Simulation summary

According to DFT (PBEsol), Cu₂Pt (No. 227) (remark: without LO-TO splitting) has a highest-frequency Γ mode without LO–TO splitting of 394 cm-1.
At the vdW-DF level, NiCoSi2 (P4/mmm) (on the lattice of RuCoSi2) shows a calculated band-gap energy of 0.00 eV.
At the vdW-DF-cx level, Hf2TiSi3 (P-3m1) (remark: doubtful) shows a density of states within about 0.2 eV of the Fermi energy of 0.183 states/eV per atom.
At the DFT (PBEsol) level, AgAu (No. 123) shows a density of states within about 0.2 eV of the Fermi energy of 0.231 states/eV per atom, a Fermi-surface average of v_F of 12.00 10⁵ m/s, a polycrystalline shear modulus in the Voigt-Reuss-Hill approximation of 35.43 GPa, a Hill Young's modulus E_H of 98.45 GPa, a Poisson's ratio (Hill) of 0.389 and an aggregate compressional wave velocity V_P of 3.598 km s⁻¹.
According to DFT (PBEsol), TaTl₃S₄ (No. 217) (remark: without LO-TO splitting) has a highest-frequency Γ mode without LO–TO splitting of 422 cm-1.
According to DFT-LDA, W₂CSi (No. 25) has a density of states within about 0.2 eV of the Fermi energy of 0.493 states/eV per atom and a Fermi-surface average of v_F of 3.410 10⁵ m/s.
At the PET-OMAD-S (machine-learned potential) level, fluorite-type Ga₂Au shows a polycrystalline shear modulus in the Voigt-Reuss-Hill approximation of 11.72 GPa, a Hill Young's modulus E_H of 33.59 GPa, a second-order elastic constant C11 of 92.97 GPa, a second-order elastic constant C12 of 80.07 GPa, a second-order elastic constant C44 of 17.46 GPa and a Poisson's ratio (Hill) of 0.434.
According to DFT (PBEsol), ZnO (F-43m) (-1.2% uniaxial strain along [110]) has a density of 5.754 g/cc, a mean nearest-neighbor separation of 1.968 Å, a min. Zn–1NN distance of 1.968 Å, a longest center-to-vertex distance in the Zn coordination polyhedron of 1.969 Å and an average lateral strain of 0.448 %. Experimentally, unstrained ZnO (zincite, P63mc) has a density of 5.68 g/cm³ (specific gravity).
According to DFT (PBEsol), antifluorite sodium selenide (No. 225) (+1% isotropic strain within the (110) plane) has a K_0 of 24 GPa.
At the DFT (PBEsol) level, AlB2-type hafnium diboride (No. 191) (at 5 GPa) shows a density of states within about 0.2 eV of the Fermi energy of 0.097 states/eV per atom, a free-carrier plasma energy averaged over all directions of 4.778 eV, a basal-plane Drude plasma energy ħω_p of 4.868 eV, a c-axis unscreened plasma energy of 4.592 eV, a direction-averaged ρλ of 21.48 10⁻¹⁶ Ω m² and a bulk resistivity × MFP, basal plane of 20.67 10⁻¹⁶ Ω m².
At the DFT (PBEsol) level, ordered ZnS₀.₅Te₀.₅ (No. 160) (-0.5% strain applied along the [0001] axis) shows an average volume per atom of 23.4 A^3/atom.
According to PET-MAD-S 1.6 (machine-learned potential), ordered Hg₀.₅Cd₀.₅S (No. 156) has a κ_l,avg (300 K) of 1.543 W/mK, a basal-plane (⊥ c) lattice thermal conductivity at T = 300 K of 1.721 W/mK, a κ_L,c(300 K) of 1.188 W/mK and a Tr(κ_L)/3 at 300 K with zero isotopic mass variance of 1.560 W/mK.
At the GFN1-xTB (tight binding) level, hexagonal gallium nitride ((0001)-plane biaxial strain: -2.25%, cell clamped out of plane) shows an E_strain of 10.34 meV atom⁻¹ and a ⟨σ_∥⟩ (tension positive) of -5.971 GPa.
According to PBE0@PBE, CsSnAs (P63mc) (remark: doubtful: the step to a band edge, which was taken from another method's bands, may not hold here) has a calculated smallest direct gap of 0.857 eV.
According to DFT (PBEsol), Rb2PdC2 (P-3m1) has a K_0 of 35 GPa.
At the MACE-MPA-0 (machine-learned potential) level, GaCaSiH (No. 156) ((0001)-plane biaxial strain: +3%, cell clamped out of plane) shows a lowest optical phonon frequency at Γ (imaginary shown as negative) of 127.2 cm-1.